Simulation summary

crystal & symmetry & method & result \\
\hline
ordered Sr$_{0.25}$Ca$_{0.75}$Ni$_2$ & R3m & r2SCAN & PDOS(E$_F$) of strontium 4d orbitals per eV per atom of Sr 0.32; PDOS(E$_F$) of calcium 3d orbitals per eV per atom of Ca 0.21; PDOS(E$_F$) of nickel 3d orbitals per eV per atom of Ni 0.83 \\
La$_6$Ge$_2$PS$_3$ & C2/m & r2SCAN+rVV10 & PDOS(E$_F$) of lanthanum 5d orbitals per eV per atom of La 0.30; PDOS(E$_F$) of lanthanum 4f orbitals per eV per atom of La 0.043; PDOS(E$_F$) of germanium 4s orbitals per eV per atom of Ge 0.001; PDOS(E$_F$) of germanium 4p orbitals per eV per atom of Ge 0.15; PDOS(E$_F$) of phosphorus 3p orbitals per eV per atom of P 0.046; PDOS(E$_F$) of sulfur 3p orbitals per eV per atom of S 0.038 \\
La$_2$Ni$_3$CuSb$_4$ & P$\bar{4}$m2 & r2SCAN & PDOS(E$_F$) of lanthanum 5d orbitals per eV per atom of La 0.28; PDOS(E$_F$) of lanthanum 4f orbitals per eV per atom of La 0.082; PDOS(E$_F$) of nickel 3d orbitals per eV per atom of Ni 0.39; PDOS(E$_F$) of copper 3d orbitals per eV per atom of Cu 0.077; PDOS(E$_F$) of antimony 5s orbitals per eV per atom of Sb 0.021; PDOS(E$_F$) of antimony 5p orbitals per eV per atom of Sb 0.22 \\
BaMgIn$_2$Ge & Imm2 & r2SCAN & PDOS(E$_F$) of barium 5d orbitals per eV per atom of Ba 0.26; PDOS(E$_F$) of indium 5s orbitals per eV per atom of In 0.070; PDOS(E$_F$) of indium 5p orbitals per eV per atom of In 0.24; PDOS(E$_F$) of germanium 4s orbitals per eV per atom of Ge 0.078; PDOS(E$_F$) of germanium 4p orbitals per eV per atom of Ge 0.22 \\
LaNiGe & I4$_1$md & r2SCAN & PDOS(E$_F$) of lanthanum 5d orbitals per eV per atom of La 0.66; PDOS(E$_F$) of lanthanum 4f orbitals per eV per atom of La 0.088; PDOS(E$_F$) of nickel 3d orbitals per eV per atom of Ni 0.68; PDOS(E$_F$) of germanium 4s orbitals per eV per atom of Ge 0.012; PDOS(E$_F$) of germanium 4p orbitals per eV per atom of Ge 0.69 \\
SrIr2GaGe & P4/nmm & r2SCAN & PDOS(E$_F$) of strontium 4d orbitals per eV per atom of Sr 0.29; PDOS(E$_F$) of iridium 5d orbitals per eV per atom of Ir 0.33; PDOS(E$_F$) of gallium 4s orbitals per eV per atom of Ga 0.064; PDOS(E$_F$) of gallium 4p orbitals per eV per atom of Ga 0.32; PDOS(E$_F$) of germanium 4s orbitals per eV per atom of Ge 0.054; PDOS(E$_F$) of germanium 4p orbitals per eV per atom of Ge 0.20 \\
Fe$_2$CoB$_2$ & Immm & r2SCAN & PDOS(E$_F$) of iron 3d orbitals per eV per atom of Fe 0.88; PDOS(E$_F$) of cobalt 3d orbitals per eV per atom of Co 1.18; PDOS(E$_F$) of boron 2p orbitals per eV per atom of B 0.16 \\
AgZn$_6$Ga$_5$ & Pmmm & r2SCAN & PDOS(E$_F$) of silver 4d orbitals per eV per atom of Ag 0.055; PDOS(E$_F$) of zinc 3d orbitals per eV per atom of Zn 0.009; PDOS(E$_F$) of gallium 4s orbitals per eV per atom of Ga 0.076; PDOS(E$_F$) of gallium 4p orbitals per eV per atom of Ga 0.30 \\
Mg2IrZn & Cmcm & r2SCAN & PDOS(E$_F$) of iridium 5d orbitals per eV per atom of Ir 0.26; PDOS(E$_F$) of zinc 3d orbitals per eV per atom of Zn 0.006 \\
La$_7$BCl$_{12}$ & R$\bar{3}$ & r2SCAN+rVV10 & PDOS(E$_F$) of lanthanum 5d orbitals per eV per atom of La 0.53; PDOS(E$_F$) of lanthanum 4f orbitals per eV per atom of La 0.061; PDOS(E$_F$) of boron 2p orbitals per eV per atom of B 0.029; PDOS(E$_F$) of chlorine 3p orbitals per eV per atom of Cl 0.020 \\
Ba4ScNb3O12 & Im-3m & r2SCAN & PDOS(E$_F$) of barium 5d orbitals per eV per atom of Ba 0.051; PDOS(E$_F$) of scandium 3d orbitals per eV per atom of Sc 0.29; PDOS(E$_F$) of niobium 4d orbitals per eV per atom of Nb 1.36; PDOS(E$_F$) of oxygen 2p orbitals per eV per atom of O 0.061 \\
MgAg5Sn & C2/c & r2SCAN & PDOS(E$_F$) of silver 4d orbitals per eV per atom of Ag 0.039; PDOS(E$_F$) of tin 5s orbitals per eV per atom of Sn 0.068; PDOS(E$_F$) of tin 5p orbitals per eV per atom of Sn 0.56 \\
Mg$_3$MnNi$_8$ & R3m & r2SCAN & PDOS(E$_F$) of manganese 3d orbitals per eV per atom of Mn 0.31; PDOS(E$_F$) of nickel 3d orbitals per eV per atom of Ni 0.84 \\
HoPdAs & Pnma & r2SCAN & PDOS(E$_F$) of holmium 5d orbitals per eV per atom of Ho 0.030; PDOS(E$_F$) of palladium 4d orbitals per eV per atom of Pd 0.006; PDOS(E$_F$) of arsenic 4s orbitals per eV per atom of As 0.00; PDOS(E$_F$) of arsenic 4p orbitals per eV per atom of As 0.005 \\
ScMoGa & Imma & r2SCAN & PDOS(E$_F$) of scandium 3d orbitals per eV per atom of Sc 0.76; PDOS(E$_F$) of molybdenum 4d orbitals per eV per atom of Mo 0.85; PDOS(E$_F$) of gallium 4s orbitals per eV per atom of Ga 0.014; PDOS(E$_F$) of gallium 4p orbitals per eV per atom of Ga 0.15 \\
Y$_4$SiBr$_6$ & Pbam & r2SCAN+rVV10 & PDOS(E$_F$) of yttrium 4d orbitals per eV per atom of Y 0.75; PDOS(E$_F$) of silicon 3p orbitals per eV per atom of Si 0.051; PDOS(E$_F$) of bromine 4p orbitals per eV per atom of Br 0.038 \\
CrNiPt$_6$ & P4/mmm & r2SCAN & PDOS(E$_F$) of chromium 3d orbitals per eV per atom of Cr 1.22; PDOS(E$_F$) of nickel 3d orbitals per eV per atom of Ni 1.85; PDOS(E$_F$) of platinum 5d orbitals per eV per atom of Pt 1.06 \\
TiBi & P63/mmc & r2SCAN & PDOS(E$_F$) of titanium 3d orbitals per eV per atom of Ti 1.35; PDOS(E$_F$) of bismuth 6s orbitals per eV per atom of Bi 0.002; PDOS(E$_F$) of bismuth 6p orbitals per eV per atom of Bi 0.042 \\
BaMgIn$_{11}$ & C2/m & r2SCAN & PDOS(E$_F$) of barium 5d orbitals per eV per atom of Ba 0.40; PDOS(E$_F$) of indium 5s orbitals per eV per atom of In 0.12; PDOS(E$_F$) of indium 5p orbitals per eV per atom of In 0.30 \\
Sr2MgPd2Zn & Ibam & r2SCAN & PDOS(E$_F$) of strontium 4d orbitals per eV per atom of Sr 0.36; PDOS(E$_F$) of palladium 4d orbitals per eV per atom of Pd 0.084; PDOS(E$_F$) of zinc 3d orbitals per eV per atom of Zn 0.003 \\
MgZr$_2$Pd$_3$ & P$\bar{3}$m1 & r2SCAN & PDOS(E$_F$) of zirconium 4d orbitals per eV per atom of Zr 1.30; PDOS(E$_F$) of palladium 4d orbitals per eV per atom of Pd 0.26 \\
La2RhIrIn4 & Amm2 & r2SCAN & PDOS(E$_F$) of lanthanum 5d orbitals per eV per atom of La 0.54; PDOS(E$_F$) of lanthanum 4f orbitals per eV per atom of La 0.063; PDOS(E$_F$) of rhodium 4d orbitals per eV per atom of Rh 0.28; PDOS(E$_F$) of iridium 5d orbitals per eV per atom of Ir 0.30; PDOS(E$_F$) of indium 5s orbitals per eV per atom of In 0.056; PDOS(E$_F$) of indium 5p orbitals per eV per atom of In 0.28 \\
Sn$_6$As$_2$TeSe$_3$ & C2/m & r2SCAN+rVV10 & PDOS(E$_F$) of selenium 4p orbitals per eV per atom of Se 0.37 \\
Pd4Te & P-421c & r2SCAN & PDOS(E$_F$) of palladium 4d orbitals per eV per atom of Pd 0.33; PDOS(E$_F$) of tellurium 5s orbitals per eV per atom of Te 0.033; PDOS(E$_F$) of tellurium 5p orbitals per eV per atom of Te 0.36 \\
Pd$_2$Ag$_{13}$ & P$\bar{1}$ & r2SCAN & PDOS(E$_F$) of palladium 4d orbitals per eV per atom of Pd 0.26; PDOS(E$_F$) of silver 4d orbitals per eV per atom of Ag 0.037 \\
YSnBi$_2$ & P4/mmm & r2SCAN+rVV10 & PDOS(E$_F$) of yttrium 4d orbitals per eV per atom of Y 0.61; PDOS(E$_F$) of tin 5s orbitals per eV per atom of Sn 0.051; PDOS(E$_F$) of tin 5p orbitals per eV per atom of Sn 0.40; PDOS(E$_F$) of bismuth 6s orbitals per eV per atom of Bi 0.041; PDOS(E$_F$) of bismuth 6p orbitals per eV per atom of Bi 0.37 \\
BaLaSn$_3$ & Cmcm & r2SCAN & PDOS(E$_F$) of barium 5d orbitals per eV per atom of Ba 0.46; PDOS(E$_F$) of lanthanum 5d orbitals per eV per atom of La 0.70; PDOS(E$_F$) of lanthanum 4f orbitals per eV per atom of La 0.087; PDOS(E$_F$) of tin 5s orbitals per eV per atom of Sn 0.029; PDOS(E$_F$) of tin 5p orbitals per eV per atom of Sn 0.29 \\
ordered BaIn$_{3.5}$Ga$_{0.5}$ & P$\bar{4}$m2 & r2SCAN & PDOS(E$_F$) of barium 5d orbitals per eV per atom of Ba 0.21; PDOS(E$_F$) of indium 5s orbitals per eV per atom of In 0.042; PDOS(E$_F$) of indium 5p orbitals per eV per atom of In 0.23; PDOS(E$_F$) of gallium 4s orbitals per eV per atom of Ga 0.085; PDOS(E$_F$) of gallium 4p orbitals per eV per atom of Ga 0.27 \\
RuOF & P2$_1$/c & r2SCAN & PDOS(E$_F$) of ruthenium 4d orbitals per eV per atom of Ru 0.54; PDOS(E$_F$) of oxygen 2p orbitals per eV per atom of O 0.18; PDOS(E$_F$) of fluorine 2p orbitals per eV per atom of F 0.033 \\
Ba$_2$AgZnSn$_2$ & P$\bar{6}$m2 & r2SCAN & PDOS(E$_F$) of barium 5d orbitals per eV per atom of Ba 0.26; PDOS(E$_F$) of silver 4d orbitals per eV per atom of Ag 0.083; PDOS(E$_F$) of zinc 3d orbitals per eV per atom of Zn 0.007; PDOS(E$_F$) of tin 5s orbitals per eV per atom of Sn 0.010; PDOS(E$_F$) of tin 5p orbitals per eV per atom of Sn 0.77 \\
EuHg2In & Fm-3m & r2SCAN & PDOS(E$_F$) of europium 5d orbitals per eV per atom of Eu 0.46; PDOS(E$_F$) of europium 4f orbitals per eV per atom of Eu 0.41; PDOS(E$_F$) of mercury 5d orbitals per eV per atom of Hg 0.014; PDOS(E$_F$) of indium 5s orbitals per eV per atom of In 0.11; PDOS(E$_F$) of indium 5p orbitals per eV per atom of In 0.44 \\
La$_2$ScMg & P4/mmm & r2SCAN & PDOS(E$_F$) of lanthanum 5d orbitals per eV per atom of La 1.23; PDOS(E$_F$) of lanthanum 4f orbitals per eV per atom of La 0.15; PDOS(E$_F$) of scandium 3d orbitals per eV per atom of Sc 1.25 \\